DFT results

Task: estimate the DFT (PBEsol) result for a random distribution of C on the Si sublattice of WSi$_{2}$ (tungsten disilicide) in I4/mmm, tetragonal (Si-site fraction 18%, overall site fraction 12.2/100) (remark: the lattice partly rebuilt itself on relaxing; a cell changed shape, which a film might not allow; some light atoms bonded to each other).
Answer: shortest C–C distance 1.39 Å, smallest separation between any carbon atom and its nearest tungsten neighbour 2.06 Å, smallest separation between any carbon atom and its nearest silicon neighbour 1.87 Å, shortest W–W distance 2.90 Å, smallest separation between any tungsten atom and its nearest silicon neighbour 2.41 Å and shortest Si–Si distance 2.30 Å

Task: estimate the DFT (PBEsol) result for amorphous Mo80C20 (melt-quenched) (remark: a learned potential made the glass).
Answer: minimum C–C interatomic distance 2.68 Å, minimum C–Mo pair distance r$_{min}$ 1.99 Å and minimum Mo–Mo interatomic distance 2.39 Å

Q: What does DFT (PBEsol) give for randomly distributed C interstitials in Ir (iridium) in Fm$\bar{3}$m, cubic (defect-to-lattice-site ratio 5.8:100)?
A: The shortest C–C distance is 2.81 Å, the smallest separation between any carbon atom and its nearest iridium neighbour is 1.97 Å and the shortest Ir–Ir distance is 2.59 Å.

Task: estimate the DFT (PBEsol) result for randomly distributed C interstitials in Ta (tantalum) in Im$\bar{3}$m, cubic (defect-to-lattice-site ratio 3.0:100).
Answer: shortest C–C distance 3.84 Å, smallest separation between any carbon atom and its nearest tantalum neighbour 2.04 Å and shortest Ta–Ta distance 2.63 Å

Q: What does DFT (PBEsol) give for randomly placed C atoms on N sites in TaN in Fm-3m (2.9 per 100 lattice sites, or 6% of the N sites) (remark: the perfect host distorts too)?
A: The shortest C–C distance is 3.06 Å, the smallest separation between any carbon atom and its nearest nitrogen neighbour is 2.90 Å, the smallest separation between any carbon atom and its nearest tantalum neighbour is 2.13 Å, the shortest N–N distance is 2.79 Å, the smallest separation between any nitrogen atom and its nearest tantalum neighbour is 2.12 Å and the shortest Ta–Ta distance is 2.78 Å.

Q: What does DFT (PBEsol) give for randomly placed interstitial C atoms in NiSi in Pnma (6.2 per 100 lattice sites, begun on the site that a learned potential chose) (remark: the interstitials may not be on their most stable site; many defects may have changed form on relaxing; a cell changed shape, which a film might not allow)?
A: The shortest C–C distance is 2.62 Å, the smallest separation between any carbon atom and its nearest nickel neighbour is 1.85 Å, the smallest separation between any carbon atom and its nearest silicon neighbour is 1.83 Å, the shortest Ni–Ni distance is 2.36 Å, the smallest separation between any nickel atom and its nearest silicon neighbour is 2.14 Å and the shortest Si–Si distance is 2.44 Å.